With r²SCAN, we obtain for crystalline TiVN2 on amorphous Al2O3 with 4.5 O/nm² between them (remark: a learned potential made the glass) a work function of the parted electrode of 5.840 eV. With r2SCAN with HSE06 band edges, we obtain for NiZn on top of Si(111) (remark: this method failed its lab check) an electron barrier of 0.58 eV and a hole barrier of 0.54 eV. With r2SCAN with HSE06 band edges, we obtain for Ti3Pd5 on 3C-SiC(001) (remark: this method failed its lab check) an electron barrier of 0.37 eV and a hole barrier of 1.86 eV. Calculations on a Sr0.5Ba0.5HfO3/BiScO3 heterostructure (substrate: BaSnO3(001)) with a dielectric-dependent hybrid + SOC yield a hole barrier from the first layer into the second of -1.001 eV, a calculated first layer's gap of 6.001 eV and a calculated second layer's gap of 3.422 eV.